| Formula | Symmetry | Case | Method | Remark | Result |
|---|---|---|---|---|---|
| La2Si2O7 in non-crystalline form | - | reaction Si-O + H2 → Si-H + H-O of one molecule with one Si-O bond, breaking one 1.64 Å bond picked to give a low-energy product, where the target Si has 4 bonds to O and the outgoing O has 1 to Si and 2 to La, the breaking one meeting the others at 96° and 108° | PBE0-D3(BJ) on r2SCAN+rVV10 geometries | the same calculation in r2SCAN+rVV10 missed its lab check on reaction energies; a learned potential made the glass; other bonds change too; the search is unsure in glasses with a metal | energy change on reaction, starting from the free gas and the gas-free glass (negative when favoured) 0.38 eV |
| dissociation of adsorbed Zn(C2H5)(acac) into adsorbed Zn(acac) and adsorbed C2H5 on Co(0001) | - | acac: acetylacetonate | harmonic transition-state theory on RPBE//rev-vdW-DF2 | - | log10 of the reverse rate coefficient in s⁻¹ per surface site at 300 °C, for unit coverages of the reacting species 4.4; reactive sticking coefficient at 300 °C (log10) -12.2 |
| OH-terminated amorphous HfO2 (6.7 OH nm⁻²) | - | band of the bend of OH bonded to two Hf (mixed with the antisymmetric Hf-O stretch of O bonded to two Hf; the 4th highest in wavenumber of 6 such; 5 modes per cell) at the reacting site before the step O-H* + O-HfCl3* → (O)2HfCl2* + HCl (earlier: HfCl4 binds at O-H and loses Cl as HCl), 1.2 nm² supercell | DFT (PBEsol) | such values missed their lab check in r2SCAN+rVV10; one small patch, and a learned potential made the glass | mean harmonic wavenumber weighted by IR intensity 787 cm⁻¹ |
| adsorbed CH3N(CH2)CH3 → adsorbed CH3N(CH2)CH2 + adsorbed H on θ-CuAl2(101) with Al/Cu termination | - | - | harmonic transition-state theory on RPBE//rev-vdW-DF2 | - | base-10 logarithm of the forward reaction rate constant in s⁻¹ at 200 °C 5.2; base-10 logarithm of the forward reaction rate constant in s⁻¹ at 300 °C 6.8; base-10 logarithm of the forward reaction rate constant in s⁻¹ at 400 °C 7.9; log10 of the reverse rate coefficient in s⁻¹ per surface site at 300 °C, for unit coverages of the reacting species 10.5 |
| corundum (Al2O3) | - | La–C complex (La_Al–C_Al), charge 0, spin 1/2, about C1 symmetry, nucleus: La with 10 O at 2.11 to 2.97 Å, part of the defect, 3.17 Å from the atom with the most spin | DD-PBE0 on HSE06 geometries | the isotropic part lacks core polarization | ¹³⁹La isotropic hyperfine coupling constant 3.60 MHz; b(¹³⁹La) (A∥ = a_iso + 2b) 1.59 MHz |
| beta-Ga2O3 | - | Sn–Li complex (Sn_Ga–Li_Ga), charge 0, spin 1/2, on the Ga site with 6 O at a mean 2.00 Å and the Ga site with 6 O at a mean 2.00 Å, about C1 symmetry, nucleus: O with 3 Ga at 1.84 to 1.96 Å, 2.98 Å from the atom with the most spin | DD-PBE0 on HSE06 geometries | - | a_iso(¹⁷O) -6.09 MHz; axial component of the ¹⁷O hyperfine tensor, (A∥ − A_iso)/2 -4.67 MHz; ¹⁷O quadrupole coupling constant 4.71 MHz; Voronoi atomic spin population ρ 0.024 electrons |
| BAs | F-43m | in biaxial tension in (100), equal strains in the plane, free along its normal | DFT (r2SCAN) | - | through-thickness strain at 0.8% equibiaxial strain -0.4 %; through-thickness strain at 2% equibiaxial strain -0.9 %; through-thickness strain at 4% equibiaxial strain -1.8 %; through-thickness strain at 6% equibiaxial strain -2.8 %; through-thickness strain at 8% equibiaxial strain -3.8 %; through-thickness strain at 10% equibiaxial strain -4.8 % |
| Ta | #229 | substitutional In on the Ta site at the 1/2⟨111⟩ 71° mixed dislocation, 1/2⟨111⟩(110) slip system, dislocation line along ⟨111⟩, one defect every 8.5 Å along the dislocation | DFT (PBEsol) | - | dNN(In) at the dislocation core 2.89 angstrom; q_Löwdin(In) at the dislocation core -0.76 e; distance of the lowest-energy site from the dislocation core centre 2.4 angstrom; excess Voronoi volume of its most stable site in the clean dislocation core 9.8 % |
| amorphous In-Ga-Zn oxide (In:Ga:Zn = 1:3:2) | - | O atom (bonded to 1 In, 1 Ga and 2 Zn; 2.88 Å from the defect) at an O vacancy (charge +2; the missing O was bonded to 2 Ga and 1 Zn; nearest metals Ga at 1.9 Å, Zn at 2.1 Å, Ga at 2.6 Å, Ga at 3.2 Å and Zn at 3.3 Å) | DFT (r2SCAN) | such values missed their lab check; a learned potential made the glass | ¹⁷O quadrupolar coupling constant C_Q 2.71 MHz; quadrupolar asymmetry parameter ηQ 0.62 |
| elementary step N2H4* ⟶ NH2NH* + H* on a Ru(10-15) surface precovered with trimethylenemethane, C(CH2)3, at 2.2 nm⁻² | - | 1.35 nm² cell, tmm: trimethylenemethane | harmonic transition-state theory on r2SCAN+rVV10//rev-vdW-DF2 | the same calculation in rev-vdW-DF2 missed its lab check on clean surfaces' barriers; the layer has a lower arrangement that the search missed; counts from the reactant's rearranged layer; the search may have missed a lower arrangement of the layer; any barrier to entering the layer is left out | log10 of the reactive sticking coefficient at 300 °C, neglecting site blocking by the layer 0.0 |
| GaN | - | vacancy–S complex (V_Ga–S_N), charge -1, spin 1/2, about C1 symmetry, nucleus: Ga with 4 N at 1.93 to 1.95 Å, 1.93 Å from the atom with the most spin | r2SCAN on HSE06 geometries | the isotropic part lacks core polarization; in a test radical the isotropic part was over 25% off the all-electron value | isotropic hf interaction constant a of ⁶⁹Ga -107 MHz; dipolar hyperfine coupling T(⁶⁹Ga) (A∥ = A_iso + 2T) 1.25 MHz |
| NbN | #187 | interstitial Na (Na_i) diffusion | PBEsol on r2SCAN geometries | not checked against measurements | energy barrier for migration parallel to [001] 2.22 eV; 3D migration barrier 2.91 eV; formation energy of the highest transition state for Na migration, referenced to bulk Na 12.28 eV |
| AlClI* → AlI* + Cl* on the Al-terminated NiAl(100) surface | - | - | rev-vdW-DF2 | this method missed its lab check | ETS − EIS, with the adsorbed reactant as initial state 0.24 eV |
| amorphous indium gallium oxide with an atomic In:Ga ratio of 1:2 | - | In atom (bonded to 5 O; 2.54 Å from the defect) at an O vacancy holding two H (charge +2; as one H on metal and a hydroxyl; the missing O was bonded to 2 Ga; nearest metals Ga at 1.8 Å, Ga at 2.0 Å, Ga at 2.7 Å, In at 3.3 Å and In at 3.5 Å) | DFT (r2SCAN) | not checked against measurements; a learned potential made the glass; without the cell's charged background, about 0.2 eV higher per unit of positive charge; with the core hole its sign may differ | initial-state ΔBE(In 1s) vs. the In mean in the defect-free film 0.54 eV; In 1s binding energy shift without final-state effects, relative to the same atom in the absence of the defect 0.01 eV |
| bare W(110) | - | band of the C-O stretch of CO bonded to Mo (the highest in wavenumber of 3 such; one mode per cell) at the reacting site after the step Mo(CO)6 → Mo(CO)5* + CO*, 1.1 nm² cell | r2SCAN+rVV10 | the product may have lower forms | average length of the stretching bonds 1.142 angstrom; longitudinal interatomic force constant (Cartesian IFC) of the bond 105.4 eV/Å² |
| ordered Ga0.875Al0.125As | #216 | interstitial Zn, ordered alloy | hybrid DFT (HSE06) | - | nearest-neighbor Zn-As distance (charge state +2) 2.50 angstrom |
| quartz (SiO2) | #154 | Hf–Al complex (Hf_Si–Al_Si), charge 0, C1 symmetry, local vibrational mode: the only one, mostly of atoms other than the defect's Al, in a phonon gap | DFT (r2SCAN) | its lab check passed, but had no case like this | ¹⁶O → ¹⁸O isotope shift of the harmonic frequency for an O atom 1.75 Å from the defect Al atom -36.5 cm⁻¹ |
| Ge(100)-(2×1), with one Cl on each dimer atom, after replacing 3.1 Cl per nm² by F | - | reaction Cl(surface) + 1/2 F2(g) → F(surface) + 1/2 Cl2(g), 1.28 nm² cell | r2SCAN+rVV10 | this method missed its lab check on metals | mean energy change of the reaction on going from zero to this coverage -1.51 eV |
| aqueous conversion of [Ca(C2H3O2)(OH)(H2O)4] (distorted capped octahedral, singlet, ligand bound by 2 carboxyl O) to [Ca(C2H3O2)(OH)(H2O)5] (capped trigonal prismatic, singlet, ligand bound by 1 carboxyl O) | - | balanced by liquid water; ligand, in any protonation state: acetate | LC-ωPBE-D3(BJ)/SMD//B3LYP-D4 with no outer waters | not checked against measurements | standard Gibbs energy change at 25 °C 8.3 kJ mol⁻¹ |
| otherwise H-covered Si(110) | - | band of the antisymmetric Ge-H stretch of GeH3 bonded to Ge (2 modes per cell) at the reacting site after the step GeH4(g) → GeH3* + H* (at two bonded surface atoms (bare Ge and bare Ge)), 1.3 nm² cell | DFT (PBEsol) | not checked against measurements; the product may have lower forms | IR intensity per cell from the dynamic dipole normal to the surface 1.1 km/mol |
| clean Cu(100) surface | - | band of the Mo-O stretch of O bonded to Cu and Mo (one mode per cell) at the reacting site after the step MoO2Cl2 → MoO2Cl* + Cl*, 1.0 nm² supercell | r2SCAN+rVV10 | the product may have lower forms | average length of the stretching bonds 1.739 angstrom; longitudinal interatomic force constant (Cartesian IFC) of the bond 34.7 eV/Å² |
| C at the coincidence interface of Mo(110) with two sheets of graphene | - | one solute atom per 1.12 nm², matched at 16:22 surface cells, rotated by 6.2°, graphene strained by -0.1% and -2.6% | rev-vdW-DF2 | not checked against measurements; an idealized interface, with no sites tried inside the graphene | segregation energy at the most stable site, relative to an interstitial site in bulk Mo (negative = favorable segregation) -1.76 eV |
| bulk solid phase of PbF2 | Fm-3m | etch reaction PbF2(s) + H(Me2amd)(g) → PbF(Me2amd)(g) + HF(g) (Me2amd = N,N'-dimethylacetamidinate) | r2SCAN+rVV10 | - | overall reaction energy per atom removed 2.64 eV |
| gas-phase dissociative ionization e⁻ + WHEt5 → WEt5⁺ + H + 2 e⁻ | - | - | ωB97M-V//ωB97X-D3(BJ) | not checked against measurements | minimum energy thermochemically required for the reaction at 0 K 8.23 eV |
| antipolar orthorhombic (Pbca) HfO2 with N on 1.56% of the anion sites and H on 1.56% of the anion sites | - | fully relaxed Hf32O62NH supercell | r2SCAN+rVV10 | - | crystal volume per cation-sublattice site 32.91 Å³ |
| a Si vacancy near the interface of nitrided SiO2 on Si(110) | - | 8.4 Å into the Si from interface 1, at a site bonded to 4 Si | hybrid DFT (HSE06) | one site in one model | total spin magnetic moment (q = -2) 0.00 μB; d_min(Si–Si) across the vacancy, q = -2 2.60 angstrom |
| m-HfO2(001) on a-SiO2 | - | Si atom (bonded to 3 O at 1.68 to 1.71 Å and 1 Hf at 2.86 Å; 1.3 Å from the defect's centre; 0.6 Å into the amorphous SiO2 from the interface) at an O vacancy (charge -1; spin moment 1 μB; 0.6 Å into the amorphous SiO2 from the interface) in a stack | PBEsol ΔSCF on HSE06 geometries | atoms' shifts narrowly missed their lab check; one small model of the interface; the frozen core made Si's shifts 12% too large in test molecules | initial-state contribution to the Si 2p core-level shift relative to the mean line position inside defect-free amorphous SiO2 -1.35 eV; Si 2p final-state shift, referenced to the mean peak position in the interior of the pristine amorphous SiO2 -1.12 eV |
| interstitial O near the a-Al2O3/a-SiO2 interface | - | 4.7 Å into amorphous Al2O3 from interface 1, bonded to 2 Al + 1 O at charge +1 and to 3 Al at charge -2, EF at the VBM of amorphous Al2O3, vs O2 molecules | HISS | one site in one model; includes a wider rearrangement of the stack; its depth differs with its charge; not checked against measurements | formation energy of the defect with charge q = +1 0.03 eV |
| zircon-type ZrSiO4 | - | vacancy–Y complex (V_O–Y_Zr), charge 0, spin 1/2, about Cs symmetry, nucleus: Zr with 8 O at 2.11 to 2.28 Å, 3.66 Å from the atom with the most spin | hybrid DFT (HSE06) | this charge is never the stable one; the isotropic part lacks core polarization | ⁹¹Zr anisotropic hyperfine coupling constant b (A∥ = a + 2b) -2.29 MHz |
| hexagonal La2O3 | #164 | N–Al complex (N_O–Al_La), charge +4, at a 4-fold site of O, C1 symmetry, atom: the defect's Al, with 3 O, 1 N and 1 La as neighbours | DFT (r2SCAN) | - | on-site force constant along the stiffest axis (all other atoms fixed) 32.3 eV/Å²; self-force constant along the middle principal axis with the rest of the lattice frozen 26.6 eV/Å²; on-site force constant along the softest direction (all other atoms fixed) 19.9 eV/Å² |
| surface reaction CH3CH2I(ads) → C2H5(ads) + I(ads) on Cp-covered Rh(111) (1.9 Cp nm⁻²) | - | 1.57 nm² surface supercell | harmonic transition-state theory on r2SCAN+rVV10//rev-vdW-DF2 | the same calculation in rev-vdW-DF2 missed its lab check on clean surfaces' barriers; the slab's lower magnetic state isn't used | base-10 logarithm of the forward reaction rate constant in s⁻¹ at 200 °C 9.6; base-10 logarithm of the forward reaction rate constant in s⁻¹ at 300 °C 10.2; base-10 logarithm of the forward reaction rate constant in s⁻¹ at 400 °C 10.6; log10 of the reverse rate coefficient in s⁻¹ per surface site at 300 °C, for unit coverages of the reacting species -3.2 |
| amorphous In-Zn oxide (In:Zn = 5:1) | - | In atom (neighbours O at 2.02, 2.19, 2.28, 2.30 and 2.64 Å; H at 1.83 Å; nearest metal In at 3.17 Å; 1.83 Å from the defect) at interstitial H (charge -1; as H on metal; nearest metals In at 1.8 Å, In at 2.3 Å, In at 2.4 Å, In at 3.6 Å and In at 3.7 Å) | DFT (r2SCAN) | such values missed their lab check, which had only other elements; a learned potential made the glass; usually not the lowest form at this charge; includes a lasting rearrangement of the glass | indium-115 quadrupolar coupling C_Q 324 MHz; quadrupolar asymmetry parameter ηQ 0.80 |